* near-interfacial O_i defect in an a-SiO2/a-InGaZnO4 stack, on the a-InGaZnO4 side, 1.1 Å from interface 2, bonds: 3 In at charge +2, 1 Ga and 2 Zn at charge -2: HSE06 (remark: one site in one model; a metastable level; the glass itself may hold the carrier; the defect moves or rebonds away from this site; this method missed its lab check) thermodynamic charge-state transition energy (0/-1) measured from the valence band top of amorphous InGaZnO4 2.05 eV, CTL (0/-1) depth below the a-InGaZnO4 CBM 0.57 eV, thermodynamic charge-state transition energy (0/-1) measured from the valence band top of amorphous SiO2 3.21 eV, CTL (0/-1) depth below the a-SiO2 CBM 4.26 eV
* interstitial O near the interface of amorphous Al2O3 on amorphous InGaZnO4, 0.5 Å into the amorphous InGaZnO4 from interface 1, bonded to 1 O at charge +2, bonded to 2 Ga + 1 Zn at charge -2: HSE06 (remark: one site in one model; this method missed its lab check) thermodynamic charge-state transition energy (+2/+1) measured from the valence band top of amorphous InGaZnO4 1.10 eV, CTL (+2/+1) depth below the a-InGaZnO4 CBM 1.52 eV, thermodynamic charge-state transition energy (+2/+1) measured from the valence band top of amorphous Al2O3 0.71 eV, CTL (+2/+1) depth below the a-Al2O3 CBM 4.73 eV, thermodynamic charge-state transition energy (+1/0) measured from the valence band top of amorphous InGaZnO4 1.30 eV, CTL (+1/0) depth below the a-InGaZnO4 CBM 1.32 eV